formula  space group  system  functional  remark  result  expt.
rhombohedral BaGe₇P₁₂  No. 148  (10-11) surface, a half-occupied layer of Ba termination above Ge  DFT-r2SCAN  -  γ_surf 0.68 J/m²  -
tetragonal MgCdZn₂O₄  No. 121  (102) surface, O termination above MgCdZn₂O₂, from the bulk band edges  DFT-HSE06  -  valence band maximum below the vacuum level 6.67 eV  -
T-YTaO4  I41/a  Y vacancy  r2SCAN with HSE06 band edges  further charges may be stable  (0/-2) charge transition level above the VBM 1.11 eV; (0/-2) charge transition level below the CBM 4.95 eV; (-2/-3) charge transition level above the VBM 1.26 eV; (-2/-3) charge transition level below the CBM 4.79 eV  -
hexagonal ZnO  No. 186  (11-20) surface, ZnO termination above ZnO, from the bulk band edges  DFT-HSE06  -  valence band maximum below the vacuum level 6.95 eV  ZnO (zincite, P63mc): ionisation energy = 7.8 eV (film, nanostructure, nanocrystalline coating, surface not cleaned in vacuum, XPS valence band edge)
orthorhombic CuMgVO₄  No. 63  Va_O, Wyckoff site 8g, x = 0.25, y = 0.02, z = 0.25  r2SCAN with HSE06 band edges  further charges may be stable  (+2/0) charge transition level above the VBM 1.48 eV; (+2/0) charge transition level below the CBM 1.16 eV  -
Ti6Ge5  Ibam  neutral Ge vacancy, site 4a at 0 0 0.25, Ge-rich  DFT-r2SCAN  -  defect formation energy 2.28 eV  -
rhombohedral Ba₃Sc₄O₉  No. 148  (01-12) surface, BaO termination above O and, on the other side, O termination above Ba  DFT-r2SCAN  -  average surface energy of the two slab faces 0.94 J/m²; average isotropic surface stress (positive = tensile) 1.2 N/m  -
rhombohedral MgTiN₂  No. 166  (11-26) surface, N termination above MgTi  DFT-r2SCAN  -  tensile surface stress τ averaged over in-plane directions -0.1 N/m  -
cubic Li₂O  No. 225  Hᵢ, in the growth limit that most favours this defect  r2SCAN with HSE06 band edges  -  defect formation energy at the valence band maximum (q = +1) -1.02 eV; defect formation energy at the valence band maximum (q = 0) 3.13 eV; defect formation energy at the valence band maximum (q = -1) 6.38 eV  -
tetragonal Ba₄HfAs₄  No. 137  (100) surface, Ba (out of BaAs) termination above As (out of BaAs) and Ba₂HfAs₂  r2SCAN+rVV10  -  γ_surf 0.69 J/m²  -
monoclinic Ti₂NbC₂  No. 15  (131) surface, Ti₂NbC₂ termination above Ti₂NbC₂  DFT-r2SCAN  -  work function φ 3.89 eV  -
θ-Al2O3  C2/m  N on O's site next to a vacancy of Al  DFT-HSE06  N_O–v_Al(-3) may not be converged; N_O–v_Al(-4) may not be converged; N_O–v_Al can rearrange into a lower defect  (-3/-4) charge transition level above the VBM 3.94 eV; (-3/-4) charge transition level below the CBM 2.63 eV  -